Crystal  Space group  System  Functional  Remark  Result
the aqueous oxidation of the Ge-H bond of GeH2(GeH3)-H (a cluster model of germanium) by H2SO5  -  3 further explicit waters, etchant at 1 mol/L, its parts already together, one-step oxidation  PBE0-D3(BJ)/SMD//B3LYP-D4  this method missed its lab check; the change with temperature is unreliable; B3LYP-D4 and ωB97M-V disagree, so the saddle may be misplaced; ωB97M-V's barriers for Ge and SiGe are far above those from measured etch rates  log10 of the Eyring rate constant per bond (s⁻¹) at 80 °C and 1 M preassociated etchant -1.8; log10 of the Eyring rate constant per bond (s⁻¹) at 130 °C and 1 M preassociated etchant -1.0
CuCl(110)  -  reaction Cu* + dmpe(g) → Cu(dmpe)* (dmpe = 1,2-bis(dimethylphosphino)ethane) at a top Cu atom (originally bonded to 3 Cl), 1.60 nm² cell  HSE06-D3(BJ)//r2SCAN+rVV10  not checked against measurements; the whole slab distorted, so it may not be the real surface  reaction energy ΔE for taking up the ligand -2.91 eV
amorphous In-Ga oxide (In:Ga = 1:2)  -  Ga atom (neighbours O at 1.87, 1.90, 1.98, 2.00 and 2.09 Å; nearest metal In at 3.08 Å; 2.7 Å from the defect) at interstitial H (charge +1; as a hydroxyl; nearest metals Ga at 2.3 Å, In at 2.4 Å, In at 2.6 Å, Ga at 2.7 Å and In at 2.9 Å)  r2SCAN  not checked against measurements; a learned potential made the glass; without the cell's charged background, about 0.2 eV higher per unit of positive charge; with the core hole its sign may differ  initial-state chemical shift of the Ga 1s binding energy from its mean in the defect-free film -0.04 eV; initial-state ΔBE(Ga 1s) vs. the same atom without the defect 0.24 eV
dititanium nitride  No. 136  vanadium at the Ti position  r2SCAN  -  μ(V) 0 μ_B; trace of the relaxation volume tensor -2.9 Å3; minimum V-N distance 2.03 Å
amorphous InGaZnO_x (In/Ga/Zn molar ratio 5/1/6)  -  O atom (neighbours Zn at 1.88 Å (which has 3 O), In at 2.06 Å (4 O), In at 2.12 Å (5 O); 2.43 Å from the defect) at an O vacancy (charge +2; the missing O was bonded to 3 In and 1 Ga; nearest metals In at 2.4 Å, In at 2.5 Å, Ga at 2.6 Å, In at 2.8 Å and Zn at 3.4 Å), 1 eV broadening, energy scale calibrated to ZnO's measured peak  r2SCAN with half a core hole  not checked against measurements; a learned potential made the glass  peak absorption cross section at the oxygen K edge (1st peak out of 3) 1.17 Mb; X-ray absorption cross-section σ at the 2nd of 3 O K-edge peaks 0.76 Mb; O K-edge XANES intensity at the top of peak 3 of 3 (as a cross section) 0.49 Mb
an O vacancy with added N near the interface of amorphous Al2O3 on amorphous InGa3Zn2O8  -  0.8 Å into the amorphous InGa3Zn2O8 from interface 2  r2SCAN  one site in one model; a lower structure may be missing; the passivant doesn't stay bonded at the defect; includes a wider rearrangement of the stack; an unsure charge correction; not checked against measurements  reaction energy of passivation with N<sub>2</sub> as the atomic reservoir, E<sub>F</sub> at midgap of amorphous InGa<sub>3</sub>Zn<sub>2</sub>O<sub>8</sub> (negative if exothermic) 2.48 eV; passivation reaction energy at the midgap Fermi level of amorphous InGa<sub>3</sub>Zn<sub>2</sub>O<sub>8</sub>, NH<sub>3</sub> consumed and 3/2 H<sub>2</sub> formed (negative if exothermic) 3.47 eV
cubic diamond (carbon)  -  Sn substitutional neighboring a N substitutional, charge -1, Cs symmetry, local vibrational mode: the only one, an asymmetric C-N-C stretch  RPBE at r2SCAN's lattice  -  harmonic frequency 1564 cm⁻¹
adsorbate-free Al(111)  -  Al atom (bonded to O and 2 C) of intact adsorbed AlMe2(OiPr), coverage 0.91 per nm²  RPBE ΔSCF on r2SCAN+rVV10 geometries  its lab check passed, but had no case like this  Al 2p3/2 core-level binding energy (CLBE, Fermi-level reference, aligned to one measured peak) 72.96 eV; Al 2p3/2 BE shift from the substrate signal 0.31 eV
H interstitial in 3:1:2 (In:Mg:Zn) amorphous In-Mg-Zn oxide  -  -  DD-PBE0  a learned potential made the glass; not checked against measurements; leaves out levels buried in the valence band; some of its traps are shallow in r2SCAN, and may ionise in a larger cell  standard deviation over sites of the occupied Kohn-Sham defect level, charge -1, hydroxyl beside two trapped electrons 0.37 eV
amorphous In-Ga-Zn oxide (In:Ga:Zn = 2:1:3)  -  Zn atom (bonded to 4 O; to 5 O without the defect; 2.43 Å from the defect) at interstitial H (charge -1; as a hydroxyl; nearest metals Zn at 2.4 Å, Zn at 2.5 Å, Ga at 2.5 Å, In at 2.8 Å and Ga at 3.0 Å)  LAK on r2SCAN geometries  such values missed their lab check; a learned potential made the glass; metals trap two of the electrons, and in HSE06 such forms are almost never as stable as charge +1; includes a lasting rearrangement of the glass  zinc-67 quadrupolar coupling C_Q -13.9 MHz
p(2×2)-O/Ir(111) (0.25 ML, fcc hollow)  -  Cl atom (in Cl3OW; bonded to W, and to Ir of the surface; one of 3 alike) of reacted WOCl4 (split into Cl3OW (on Ir and O) and Cl (on Ir)), coverage 0.98 per nm²  r2SCAN+rVV10  other products may be lower  Cl-W bond distance 2.39 Å; length of the Cl-Ir bond to the substrate 2.49 Å; vertical offset Δz from the highest non-H atom of the pre-adsorption surface 1.3 Å
Al1 Sc1  No. 221  Bi at the Sc position, rich limits set by the pure elements or spontaneous vacancies, ignoring other compounds  RPBE on r2SCAN geometries  not checked against measurements; may not be converged with the cell's size  defect formation energy of dissolved Bi, Sc-rich chemical potentials, bulk Bi reference 2.19 eV; defect formation energy of dissolved Bi, Al-rich chemical potentials, bulk Bi reference 1.33 eV
iPrOH adsorbed on hydroxylated monoclinic HfO2(001), with 7.6 bridging OH per nm²  -  coverage 0.95 per nm², intact  r2SCAN+rVV10  -  d<sub>min</sub>(O_ads-Hf_surf) 2.34 Å; shortest H-bond length, O-H···O, measured from the adsorbate's H to the acceptor O 1.92 Å; maximum change in C–O bond length upon adsorption 0.025 Å; maximum change in O–H bond length upon adsorption 0.024 Å
β-Si3N4(0001) with 6.0 OH and 6.0 NH per nm²  -  etch step (*N)2(*NH)Si(OH) + HF(g) + NH3(g) → (*N)(*NH)SiF(OH) + *NH + NH3(g) (HF breaking the Si-N back bond (to *N), with NH3 as the proton's relay), 1.50 nm² cell  r2SCAN+rVV10  the surface is metastable, as it has a lower form  zero-point energy correction to the reaction energy from separated reactants to separated products 0.10 eV
clean 4H-SiC (11-20)  -  reacted SiCl4 (split into Cl3Si (on C and Si) and Cl (on Si)), coverage 0.93 per nm²  r2SCAN on r2SCAN+rVV10 geometries  other products may be lower  adsorption-induced vacuum level shift ΔE<sub>vac</sub> (relative to the surface without adsorbate) -0.32 eV
vanadium in place of an ruthenium atom in amorphous Ru<sub>50</sub>Ti<sub>50</sub>  -  mean over sites  r2SCAN  a learned potential made the glass  V Bader charge 0.31 e; volume of the Bader basin of V 13.6 Å3; magnetic moment per V atom 0.8 μ_B; distance from V to its nearest neighbor 2.43 Å
Si2CN4  Aea2  Fe on C's site  HSE06  less sure for a partly filled d or f shell; the carriers may be the host's own; a charge may not be stable; the host's gap may be too narrow; this method missed its lab check  (-/3-) transition level above the valence band 4.43 eV; (-/3-) transition level below the conduction band 1.35 eV
Ta(NtBu)(NEt2)3 adsorbed on a free monolayer of WS2  -  coverage 0.72 per nm², intact  r2SCAN+rVV10  -  substrate deformation energy E<sub>def</sub>,sub 0.00 eV; adsorbate distortion energy 0.03 eV; interaction energy of the deformed adsorbate and surface -1.00 eV; E<sub>ads</sub>,nl (nonlocal dispersion part of the adsorption energy) -0.88 eV
a-InGaZnO<sub>4</sub> at a low density of 5.53 g/cm³  -  O atom (bonded to 1 In and 3 Zn; 3.91 Å from the defect) at an O vacancy holding one H (charge -1; as H on metal; the missing O was bonded to 1 Ga and 2 Zn; nearest metals Zn at 1.2 Å, Zn at 1.8 Å, Ga at 1.9 Å, Zn at 3.3 Å and Ga at 3.8 Å)  r2SCAN  such values missed their lab check; a learned potential made the glass; it may ionize in a larger cell; metals trap two of the electrons, and in HSE06 such forms are almost never as stable as charge +1  ¹⁷O quadrupolar coupling constant C_Q 1.78 MHz; asymmetry parameter η of the electric field gradient tensor 0.58
one hydrogen atom introduced into the amorphous Cu<sub>60</sub>Zr<sub>40</sub> structure  -  in one cell, at the most stable site, with nearby atoms Zr 2.05, Zr 2.06, Zr 2.13, Zr 2.15 Å away, without zero-point energy  RPBE on rescaled r2SCAN geometries  the same calculation in r2SCAN missed its lab check on diffusion barriers; a learned potential made the glass  incorporation energy per atom at the most stable site (H<sub>2</sub> gas reference) -0.68 eV
Sc-O bond-breaking step in the wet etch of Sc(OH)<sub>2</sub>(H<sub>2</sub>O)-OSi(OH)<sub>3</sub> (cluster model of Sc silicate) by aqueous H<sub>2</sub>O<sub>2</sub> (O-O bond retained)  -  3 further explicit waters, etchant at 1 mol/L, a path on which the metal first binds the new group  ωB97M-V/C-PCM//B3LYP-D4  this method missed its lab check; the change with temperature is unreliable; the metal has fewer neighbors than in many solids, so may react far more easily than its film; the metal may hold too few waters; ωB97M-V's barriers on metals are below measured ones; forms with a further bridge, which can be much lower, were left out  common logarithm of the transition-state theory (TST) rate per bond per second in 1 molar etchant at 80 °C 6.2
Si-H bond cleavage in Si(SiH<sub>3</sub>)<sub>3</sub>-H (Si cluster model) by aqueous F⁻  -  6 further explicit waters, etchant at 1 mol/L, associative path  ωB97M-V/C-PCM//B3LYP-D4  this method missed its lab check  overall free-energy barrier ΔG‡ (25 °C, largest climb from the reactants or any earlier minimum) 118.7 kJ/mol; common logarithm of the transition-state theory (TST) rate per bond per second in 1 molar etchant at 25 °C -8.0
amorphous Ga-Zn-O with Ga:Zn = 2:1  -  O atom (bonded to 2 Ga and 1 Zn; 3.66 Å from the defect) at an O vacancy (charge 0; the missing O was bonded to 2 Ga and 1 Zn; nearest metals Zn at 1.3 Å, Ga at 1.6 Å, Ga at 2.8 Å, Ga at 3.2 Å and Ga at 3.5 Å)  r2SCAN  not checked against measurements; a learned potential made the glass; includes a lasting rearrangement of the glass; with the core hole its sign may differ  initial-state chemical shift of the O 1s binding energy from its mean in the defect-free film -0.25 eV; initial-state ΔBE(O 1s) vs. the same atom without the defect 0.04 eV
the aqueous cleavage of the Ge-Ge bond of GeH3-GeH3 (a cluster model of germanium) by water (helped by NH3)  -  3 further explicit waters, etchant at 1 mol/L, direct path with no adduct  ωB97M-V/SMD//B3LYP-D4  this method missed its lab check; the change with temperature is unreliable; ωB97M-V's barriers for Ge and SiGe are far above those from measured etch rates  overall free-energy barrier ΔG‡ (80 °C, largest climb from the reactants or any earlier minimum) 149.2 kJ/mol; common logarithm of the transition-state theory (TST) rate per bond per second in 1 molar etchant at 80 °C -9.2
fluorinated α-Al<sub>2</sub>O<sub>3</sub>(0001) with surface densities of 5.1 nm⁻² terminal F and 5.1 nm⁻² bridging F  -  etch step *AlF2 + *O + HF(g) + HF(g) → *AlF2-F + *O-H + HF(g) (HF splitting its H-F bond over AlF2 and O, with a second HF as the proton's relay), 1.37 nm² cell  HSE06-D3(BJ)//r2SCAN+rVV10  not checked against measurements; a better way to the gas may need less; other bonds change too; the product isn't quite the equation's  E<sub>des</sub> of the gaseous product 0.54 eV
GaN(000-1) with adsorbed H  -  reaction AlCl3(g) + H* → AlCl2* + HCl(g) (exchange with a surface group; the molecule's Cl atom bonds to the surface group's H atom, and the rest of the molecule stays on the surface) at a surface N atom, H on three top atoms in four, 1.05 nm² cell  rev-vdW-DF2//r2SCAN+rVV10  not checked against measurements  reactant adsorption energy (negative if bound) -3.25 eV; reaction energy from separated reactants to separated products -0.47 eV
tetragonal SrTiO3  I4/mcm  Cd on Ti's site, charge -1, spin 1/2, about C1 symmetry  r2SCAN on HSE06 geometries  this charge is never the stable one; some of the distortion may be the host's own  spin population summed over all Cd atoms 0.04 electrons; spin population summed over all O atoms 1.01 electrons; spin population summed over all Sr atoms -0.01 electrons; spin population summed over all Ti atoms -0.04 electrons
H interstitial in an amorphous In-Ge mixed oxide (In:Ge = 5:1 by moles of metal)  -  155-atom sample no. 3  DD-PBE0 + transition-state theory with r2SCAN prefactors  a learned potential made the glass; the activation energy is too high, to judge by measurements on In-Ga-Zn oxides  log D (base 10, D in cm²/s) for the +1 charge state at 100 °C -17.5; log D (base 10, D in cm²/s) for the +1 charge state at 200 °C -14.0; log D (base 10, D in cm²/s) for the +1 charge state at 300 °C -11.8; log D (base 10, D in cm²/s) for the +1 charge state at 400 °C -10.2
ZnO (P63mc) with V on 6.25% of the Zn sites (2.6×10²¹ cm⁻³)  -  periodic array of neutral dopants, at the undoped r2SCAN lattice, no spin-orbit coupling  HSE06 on r2SCAN geometries  not checked against measurements; one dopant per cell can't show mixed charge states  ratio of free-electron concentration to dopant concentration 1
cubic yttrium oxide  No. 206  Au at the Y position, on the 24d site with 6 O neighbours at a mean 2.28 Å  HSE06  the carriers may be the host's own; a charge may not be stable; a further charge may be stable  minimum stable charge q<sub>min</sub> -4 e
amorphous In-Ga-Zn oxide (In:Ga:Zn = 3:2:1)  -  Ga atom (bonded to 4 O; 3.63 Å from the defect) at an O vacancy (charge 0; the missing O was bonded to 3 In and 1 Zn; nearest metals In at 1.9 Å, Zn at 1.9 Å, In at 2.1 Å, In at 3.2 Å and Zn at 3.5 Å)  LAK on r2SCAN geometries  such values missed their lab check; a learned potential made the glass; it may ionize in a larger cell; the sign means little, as η is near 1  ⁷¹Ga quadrupole coupling C_Q (eQV_zz/h) 10.7 MHz
dimolybdenum carbide  No. 60  interstitial N (N<sub>i</sub>) diffusion, at rest N takes a site of C and pushes that atom out  r2SCAN  not checked against measurements; the lowest interstitial has a host atom off its site, which may take a high barrier to reach; in the undisturbed crystal it would dissolve less, bind to vacancies more strongly and perhaps move faster; reaching this path from the most stable site may cost more  E<sub>m</sub> (3D diffusion, without ZPE) 2.43 eV; ZPE-corrected migration barrier for 3D diffusion 2.45 eV